Simulation summary

A Mg dopant on an Al site next to a B dopant on an Al site in wurtzite AlN [#186] (ground-state structure at each charge state q) was studied in DFT (r2SCAN) (remark: one charge would lose its carrier to a band; not checked against measurements), where its (+1/0) defect level above the top of the valence band equals -0.06 eV, its pressure derivative of the (+1/0) level position above the valence-band maximum equals -1 meV/GPa and its pressure coefficient of EC − ε(+1/0) equals 43 meV/GPa.
the acid dissociation [Zn(SO4)(H2O)5] ⇌ [Zn(SO4)(OH)(H2O)4]⁻ + H⁺ in water (ligand, in any protonation state: sulfate) was studied in PBE0-D3(BJ)/SMD//B3LYP-D4 with 12 explicit outer waters (remark: the same calculation in ωB97M-V/SMD missed its lab check; the method's mean absolute error on like measurements is 2.2 log units), where its dissociation constant (pKa, 25 °C) equals 6.8.
Within r2SCAN+rVV10, the etch step (*C)3SiH + H2O(g) → (*C)2SiH(OH) + *CH (H2O breaking the Si-C back bond) on H-terminated 4H-SiC(0001) (one H per surface Si atom) (0.98 nm² slab model) (remark: on the hexagonally stacked one of this polytype's two terraces) is found to have a change in outward dipole moment per cell from the initial surface to the adsorbed products of 0.21 e Å.
Within ωB97X-D3(BJ), gaseous PH2(NEtMe) (name: (ethylmethylamino)phosphine) is found to have a shortest P–H bond length (central atom to ligand) of 1.421 Å, a longest P–H distance from the central atom to a ligand of 1.434 Å, a r(P-N) of 1.696 Å, a θ_H-P-H of 93 deg, a smallest angle between P–H and P–N bonds at the same P atom of 99 deg and a ∠(H–P–N)_max of 103 deg.
the fcc Rh(111) / 3.6 F atoms per nm² / fcc Rh(111) junction (listed from the bottom up, close-packed rows parallel, the two leads aligned) was studied in PBEsol + Landauer transport (remark: the same calculation in r2SCAN missed its lab check on sharp joins of pure metals; an idealized interface; its magnetic state is unsure), where its spin-up specific resistance equals 0.338 fΩ m² and its specific resistance, ↓ spin channel only equals 0.338 fΩ m².
Within DFT (PBEsol), cerium-doped Pca2_1 HfO2 (6.25% of cation sites) with the dopants filling neighbouring cation planes perpendicular to the polar c axis successively (σ = 0, Hf30Ce2O64 supercell) (remark: not checked against measurements) is found to have a direction-averaged optical permittivity of 5.32.
atomic F adsorbed on fluorinated anatase TiO2(001), with 4.7 terminal F per nm² (coverage 0.78 per nm²) was studied in HSE06-D3//r2SCAN+rVV10 (remark: not checked against measurements; distant slab atoms move, so it may depend on the cell's size; the real surface's reconstruction is left out), where its energy of adsorption, negative when adsorption is favorable equals -1.61 eV and its E(adsorbate/surface) − E(surface) − ½E(F2) equals -0.83 eV.
BaMg2 [#194] (relaxed using the r2SCAN functional) was studied in DFT (r2SCAN), where its average Fermi velocity equals 4.20 ×10⁵ m/s.
Within LAK, Pd2B [Pnnm] (r2SCAN structure, axes c < a < b) is found to have a G/A (ballistic) across (111) of 0.547 ×10¹⁵ S/m².
diamond-structure Ge (Fd-3m) in which Ga replaces 1.85% of the atoms (N_Ga = 8.1×10²⁰ cm⁻³) (periodic dopants in the neutral charge state, undoped r2SCAN lattice vectors, spin-orbit effects omitted, bottom of the conduction band taken at L) was studied in DFT (r2SCAN) (remark: not checked against measurements), where its height of the valence-band maximum (VBM) above the Fermi energy equals 0.361 eV and its conduction band edge energy measured from the Fermi level equals 0.771 eV.
Au interstitial in hydrogenated amorphous silicon (a-Si:H, 10 at.% H) (charge state 0, averaged over the lowest-energy site in each cell) was studied in DFT (r2SCAN) (remark: this method missed its lab check; a learned potential made the glass; charge or spin leaves the guest in some cells), where its shortest Au–X distance (X = any atom) equals 2.28 Å.
Within r2SCAN+rVV10, a Si atom (in H2ISi; bonded to 2 H and I, and to Ge of the surface) of reacted SiH2I2 (split into H2ISi (on Ge) and I (on Ge)) on clean Ge(100)-p(2×2) surface with asymmetric dimers (at a coverage of 0.78/nm²) (remark: other products may be lower) is found to have a Si–H bond length of 1.48 Å, a Si–I bond length of 2.55 Å, a distance from adsorbate Si to the bonded surface Ge atom of 2.38 Å and a perpendicular height above the outermost heavy atom of the adsorbate-free substrate of 1.6 Å.